Within r²SCAN, AgZnTe2 (Fdd2) is found to have an average DOS within approximately ±0.4 eV of the Fermi level of 0.562 states/eV per atom. Within r²SCAN, NbZrW2C4 (Imma) (Imma order with 46% unlike pairs) is found to have an average DOS within approximately ±0.4 eV of the Fermi level of 0.338 states/eV per atom and a ΔE vs. P2/m order of -0.520 meV atom⁻¹. TaSn$_{2}$ (Fddd, orthorhombic) was studied in GGA-PBEsol, where its average DOS within approximately ±0.4 eV of the Fermi level equals 0.507 states/eV per atom. Sr$_{3}$Sc$_{2}$ZrO$_{9}$ (P$\bar{3}$m1, trigonal) was studied in TPSS, where its average DOS within approximately ±0.4 eV of the Fermi level equals 0.715 states/eV per atom. Within MS-PBEl, TiMoSeTe$_{3}$ (P$\bar{6}$m2, hexagonal) is found to have an average DOS within approximately ±0.4 eV of the Fermi level of 0.436 states/eV per atom. Within GGA-PBEsol, Ba3FeTa2O9 (P-3m1) (-3% biaxial strain in the (0001) plane) is found to have an average DOS within approximately ±0.4 eV of the Fermi level of 0.183 states/eV per atom, a spin polarisation near the Fermi level of -99.88 %, a maximum local spin moment of 3.530 μ_B, a strain energy of 24.42 meV atom⁻¹ and a mean in-plane stress σ$_{∥}$ (positive = tensile) of -10.11 GPa. AgAlS$_{2}$ (Amm2, orthorhombic) was studied in GGA-PBEsol, where its average DOS within approximately ±0.4 eV of the Fermi level equals 0.116 states/eV per atom. Within r²SCAN, Ga$_{2}$Sn$_{4}$BiAs (P1, triclinic) is found to have an average DOS within approximately ±0.4 eV of the Fermi level of 0.144 states/eV per atom, a Hill-averaged shear modulus G$_{H}$ of 23.67 GPa, an E$_{Hill}$ of 60.44 GPa, an ω$_{max}$(Γ) of the simulation cell of 229.1 1/cm, a ΔE vs. I$\bar{4}$ order of 7.538 meV atom⁻¹ and a Poisson's ratio from the Hill-averaged bulk and shear moduli of 0.277. Within LDA, FeSn4 (P4/mcc) is found to have an average DOS within approximately ±0.4 eV of the Fermi level of 0.561 states/eV per atom. Within r2SCAN+SOC, Nb$_{2}$AlW$_{12}$ (I4/m, tetragonal) (strained +1.5% in shear between [110] and [001]) is found to have an average DOS within approximately ±0.4 eV of the Fermi level of 0.511 states/eV per atom. Ti$_{5}$Ru$_{6}$Al (Immm, orthorhombic) was studied in optB88-vdW+SOC, where its average DOS within approximately ±0.4 eV of the Fermi level equals 0.338 states/eV per atom. Within vdW-DF3-opt2, Nb$_{2}$MoReSe$_{8}$ (P3m1, trigonal) is found to have an average DOS within approximately ±0.4 eV of the Fermi level of 0.540 states/eV per atom.